Within r2SCAN meta-GGA, nickel niobium telluride (NiNbTe₂) (Pmna, orthorhombic) is found to have a mismatch between the filled Ni d states and copper's of 0.86 eV.